1. orthorhombic BiCa2Na3O6 in #70: r²SCAN+rVV10 net magnetization 0.0 μB per atom
2. tetragonal BiF4Rb in #141: DFT-r2SCAN net magnetization 0.0 μB per atom
3. Ag2CdSiS4 in I-42m: DFT-r2SCAN net magnetization 0.0 μB per atom
4. tetragonal InLa2Pd2 in #127: DFT-r2SCAN net magnetization 0.0 μB per atom
5. rhombohedral BaPd3 in #166: DFT-r2SCAN (remark: the magnetic order is undecided) net magnetization 0.1 μB per atom
6. tetragonal FSSm in #129: DFT-r2SCAN (remark: 4f moments left out) net magnetization 0.0 μB per atom
7. trigonal CuF6LiSn in #149: DFT-r2SCAN net magnetization 0.0 μB per atom
8. tetragonal Ge2Th3 in #127: DFT-r2SCAN net magnetization 0.0 μB per atom
9. monoclinic Al3GaO6 in #8: DFT-r2SCAN net magnetization 0.0 μB per atom
10. orthorhombic Au2Ba3Cu2 in #44: DFT-PBE net magnetization 0.0 μB per atom
11. tetragonal AsCuOTh in #129: DFT-r2SCAN net magnetization 0.0 μB per atom
12. rhombohedral O7PbV2 in #148: r²SCAN+U net magnetization 0.0 μB per atom
13. monoclinic BiCs2F6Rb in #14: DFT-r2SCAN net magnetization 0.0 μB per atom
14. orthorhombic NbSe4Te in #36: optB86b-vdW net magnetization 0.0 μB per atom
15. Au3NbSe4 in P-43m: r²SCAN+rVV10 net magnetization 0.0 μB per atom
16. cubic Dy3Ni6Si2 in #229: DFT-r2SCAN (remark: 4f moments left out) net magnetization 0.0 μB per atom